* gas-phase ligand exchange NbH3Cp2 + AlCl3 → NbH3CpCl + AlCpCl2: PW6B95-D3(BJ)//ωB97X-D3(BJ) (remark: not checked against measurements) singlet TS enthalpy at 298 K with respect to the isolated reactants (step 1 of 2) 66.2 kJ mol⁻¹
* vapor-phase reaction between the acetylacetonato complex Rh(acac) and H2S yielding RhH(acac)(SH), acac: acetylacetonate: PW6B95-D3(BJ)//ωB97X-D3(BJ) (remark: the same calculation in ωB97M-V missed its lab check on activation energies; a ground state's spin is unsure) singlet TS enthalpy at 298 K with respect to the isolated reactants (step 2 of 2) -113.7 kJ mol⁻¹
* gas-phase ligand exchange Ir(EtCp)(CO)2 + AlH3 → IrH(CO)2 + AlH2(EtCp): PW6B95-D3(BJ)//ωB97X-D3(BJ) (remark: not checked against measurements; one step's saddle wasn't found in DFT) singlet TS enthalpy at 298 K with respect to the isolated reactants (step 1 of 2) 20.7 kJ mol⁻¹
* gas-phase oxygen transfer Cu(hfac) + N2O → CuO(hfac) + N2, hfac: hexafluoroacetylacetonate: PBE0-D3(BJ)//ωB97X-D3(BJ) (remark: the same calculation in ωB97M-V missed its lab check on activation energies; DFT didn't confirm the whole path; a far lower saddle may exist) ΔH_TS (T = 298 K, triplet, step 2/2, rel. to separated reactants) 106.3 kJ mol⁻¹
* gas-phase ligand exchange Mo(CH2CHCH2)Cp(CO)2 + AlI3 → MoCpI(CO)2 + Al(CH2CHCH2)I2: r2SCAN-D4//ωB97X-D3(BJ) (remark: not checked against measurements) singlet TS enthalpy at 298 K with respect to the isolated reactants (step 1 of 2) 45.1 kJ mol⁻¹
* homogeneous gas reaction in which WHCl5 and BH3 swap ligands to yield WH2Cl4 and BH2Cl: CCSD(T)//ωB97X-D3(BJ) (ωB97X-V for some structures) (remark: not checked against measurements; its basis overbinds saddles with such heavy atoms, so the barrier is probably too low) singlet TS enthalpy at 298 K with respect to the isolated reactants (step 2 of 2) -64.6 kJ mol⁻¹
* the gas-phase protolysis Ta(OH)2I3 + H2O → Ta(OH)3I2 + HI: r2SCAN-D4//ωB97X-D3(BJ) (remark: the same calculation in ωB97M-V missed its lab check on activation energies) singlet TS enthalpy at 298 K with respect to the isolated reactants (step 2 of 2) -37.6 kJ mol⁻¹
* formation of Hf(N(CH3)2)3(SiHCl2) and HN(CH3)2 from Hf(N(CH3)2)4 and SiH2Cl2 in the gas phase: PW6B95-D3(BJ)//ωB97X-D3(BJ) (remark: not checked against measurements; part of the path wasn't followed, so the barrier may be higher) singlet TS enthalpy at 298 K with respect to the isolated reactants (step 2 of 2) 23.2 kJ mol⁻¹
* the gas-phase silylation IrCl(CO)3 + Si2Cl6 → Ir(SiCl3)(CO)3 + SiCl4: ωB97M-V//ωB97X-D3(BJ) (remark: not checked against measurements) singlet TS enthalpy at 298 K with respect to the isolated reactants (step 2 of 2) -28.6 kJ mol⁻¹
* homogeneous gas-phase protolytic reaction between RhF6 and HCOOH producing Rh(HCOO)F5 and HF: PW6B95-D3(BJ)//ωB97X-D3(BJ) (remark: the same calculation in ωB97M-V missed its lab check on activation energies) H(TS) − H(separated reactants) at 298 K, quartet path, step 1 of 3 86.3 kJ mol⁻¹
* the gas-phase ligand exchange Co(CH2CHCH2)(CO)3 + AlI3 → CoI(CO)3 + Al(CH2CHCH2)I2: ωB97M-V//ωB97X-D3(BJ) (remark: not checked against measurements) singlet TS enthalpy at 298 K with respect to the isolated reactants (step 1 of 2) 2.4 kJ mol⁻¹
* Ir(acac)(COD) + BCl3 → Ir(COD)Cl + BCl2OC(CH3)(CHC(CH3)(O)) (gas phase), acac: acetylacetonate, cod: 1,5-cyclooctadiene: ωB97M-V//ωB97X-D3(BJ) (remark: not checked against measurements) singlet TS enthalpy at 298 K with respect to the isolated reactants (step 1 of 2) -6.5 kJ mol⁻¹
* homogeneous gas reaction in which IrF6 and Ga(CH3)3 swap ligands to yield Ir(CH3)F5 and Ga(CH3)2F: PBE0-D3(BJ)//ωB97X-D3(BJ) (remark: not checked against measurements; DFT didn't confirm the whole path; strong spin-orbit coupling is left out) H(TS) − H(separated reactants) at 298 K, quartet path, step 2 of 2 -86.0 kJ mol⁻¹
* homogeneous gas reaction in which IrH3F3 and SiH4 swap ligands to yield IrH4F2 and SiH3F: r2SCAN-D4//ωB97X-D3(BJ) (remark: not checked against measurements; DFT didn't confirm the whole path; a species has a lower, rearranged form; strong spin-orbit coupling is left out; a species is a high-lying quartet, not what would really form) H(TS) − H(separated reactants) at 298 K, quartet path, step 1 of 2 -26.7 kJ mol⁻¹
* gas-phase reaction Si(OCH3)3(CH2CH2CH3) + Si(OH)(OSiH3)3 → Si(OH)(OCH3)2(CH2CH2CH3) + Si(OCH3)(OSiH3)3, second reactant: a molecular model of a lone silanol; surface modeled: silica: ωB97M-V//ωB97X-D3(BJ) (remark: not checked against measurements; one step's saddle wasn't found in DFT) singlet TS enthalpy at 298 K with respect to the isolated reactants (step 1 of 2) 49.1 kJ mol⁻¹
* gas-phase ligand exchange Ir(Me-amd)(CO)2 + Si2H6 → IrH(CO)2 + CH3NC(CH3)N(CH3)SiH2SiH3, Me-amd: N,N'-dimethylacetamidinate: ωB97M-V//ωB97X-D3(BJ) (remark: not checked against measurements) singlet TS enthalpy at 298 K with respect to the isolated reactants (step 1 of 2) 30.6 kJ mol⁻¹
* the gas-phase protolysis Ru(dmpd)2 + HI → Ru(dmpd)I + Hdmpd, Hdmpd: 2,4-dimethyl-1,3-pentadiene, dmpd: 2,4-dimethylpentadienyl: PW6B95-D3(BJ)//ωB97X-D3(BJ) (remark: the same calculation in ωB97M-V missed its lab check on activation energies) singlet TS enthalpy at 298 K with respect to the isolated reactants (step 2 of 2) -1.9 kJ mol⁻¹
* gas-phase ligand-exchange reaction (C5H5)Mo(CO)2(C3H5) + GeH4 → (C5H5)Mo(CO)2H + GeH3CH2CHCH2: r2SCAN-D4//ωB97X-D3(BJ) (remark: not checked against measurements) singlet TS enthalpy at 298 K with respect to the isolated reactants (step 1 of 2) 150.2 kJ mol⁻¹
* homogeneous gas reaction in which Hf(C2H5)Cl3 and Zn(C2H5)2 swap ligands to yield Hf(C2H5)2Cl2 and Zn(C2H5)Cl: PBE0-D3(BJ)//ωB97X-D3(BJ) (remark: not checked against measurements; the saddle lies below the separated products; a lower saddle may exist; part of the path wasn't followed, so the barrier may be higher) ΔH‡ (298 K, singlet, vs. separated reactants) -3.2 kJ mol⁻¹
* homogeneous gas reaction in which HfF4 and SnCl4 swap ligands to yield HfClF3 and SnCl3F: r2SCAN-D4//ωB97X-D3(BJ) (remark: not checked against measurements) singlet TS enthalpy at 298 K with respect to the isolated reactants (step 1 of 2) -16.1 kJ mol⁻¹
* the gas-phase ligand exchange Co(acac)2 + AlH(CH3)2 → CoH(acac) + Al(acac)(CH3)2, acac: acetylacetonate: r2SCAN-D4//ωB97X-D3(BJ) (remark: not checked against measurements) H(TS) − H(separated reactants) at 298 K, quartet path, step 2 of 2 -107.5 kJ mol⁻¹
* homogeneous gas reaction in which MoOCl4 and In(CH3)3 swap ligands to yield MoO(CH3)Cl3 and In(CH3)2Cl: r2SCAN-D4//ωB97X-D3(BJ) (remark: not checked against measurements; part of the path wasn't followed, so the barrier may be higher) ΔH‡ (298 K, singlet, vs. separated reactants) -17.1 kJ mol⁻¹
* formation of Ta(N(CH3)2)Br4 and Al(N(CH3)2)2Br from TaBr5 and Al(N(CH3)2)3 via gas-phase ligand exchange: PW6B95-D3(BJ)//ωB97X-D3(BJ) (remark: not checked against measurements) singlet TS enthalpy at 298 K with respect to the isolated reactants (step 2 of 2) -113.1 kJ mol⁻¹
* the gas-phase ligand exchange Pt(acac)2 + Al(CH3)2Cl → Pt(acac)Cl + Al(acac)(CH3)2, acac: acetylacetonate: r2SCAN-D4//ωB97X-D3(BJ) (remark: not checked against measurements) singlet TS enthalpy at 298 K with respect to the isolated reactants (step 2 of 2) -80.9 kJ mol⁻¹
* homogeneous gas reaction in which HfF4 and BCl3 swap ligands to yield HfClF3 and BCl2F: ωB97M-V//ωB97X-D3(BJ) (remark: not checked against measurements) singlet TS enthalpy at 298 K with respect to the isolated reactants (step 2 of 2) -45.0 kJ mol⁻¹
* gas-phase ligand exchange MoCp2Cl2 + AlCl3 → MoCpCl3 + AlCpCl2: r2SCAN-D4//ωB97X-D3(BJ) (remark: not checked against measurements; one step's saddle wasn't found in DFT) ΔH_TS (T = 298 K, triplet, step 1/2, rel. to separated reactants) 25.1 kJ mol⁻¹
* homogeneous gas reaction in which WOF4 and SiCl4 swap ligands to yield WOClF3 and SiCl3F: PW6B95-D3(BJ)//ωB97X-D3(BJ) (remark: not checked against measurements; part of the path wasn't followed, so the barrier may be higher) ΔH‡ (298 K, singlet, vs. separated reactants) 65.9 kJ mol⁻¹
* homogeneous gas reaction in which BBr3 and AlI3 swap ligands to yield BBr2I and AlBrI2: CCSD(T)//ωB97X-D3(BJ) (remark: not checked against measurements; its basis overbinds saddles with such heavy atoms, so the barrier is probably too low) singlet TS enthalpy at 298 K with respect to the isolated reactants (step 1 of 2) -17.6 kJ mol⁻¹
* homogeneous gas reaction in which TaH2Br3 and AlH3 swap ligands to yield TaH3Br2 and AlH2Br: r2SCAN-D4//ωB97X-D3(BJ) (remark: not checked against measurements) singlet TS enthalpy at 298 K with respect to the isolated reactants (step 1 of 2) -114.8 kJ mol⁻¹
* gas-phase reaction Ru(C2H5)Cp(CO)2 + Si(O)(OSiH3)2 → Ru(OSi(OSiH3)2(CH2CH3))Cp(CO)2, second reactant: a molecular model of a silanone, which is an Si=O; surface modeled: silica: ωB97M-V//ωB97X-D3(BJ) (remark: not checked against measurements) singlet TS enthalpy at 298 K with respect to the isolated reactants (step 2 of 2) -89.6 kJ mol⁻¹
* the gas-phase ligand exchange Rh(hfac)(CO)2 + AlCl3 → RhCl(CO)2 + Al(hfac)Cl2, hfac: hexafluoroacetylacetonate: r2SCAN-D4//ωB97X-D3(BJ) (remark: not checked against measurements) singlet TS enthalpy at 298 K with respect to the isolated reactants (step 1 of 2) -72.7 kJ mol⁻¹
* the gas-phase ligand exchange NbH3Cp2 + Al(CH3)3 → NbH3(CH3)Cp + Al(CH3)2Cp: PBE0-D3(BJ)//ωB97X-D3(BJ) (remark: not checked against measurements; one step's saddle wasn't found in DFT) singlet TS enthalpy at 298 K with respect to the isolated reactants (step 1 of 2) 138.8 kJ mol⁻¹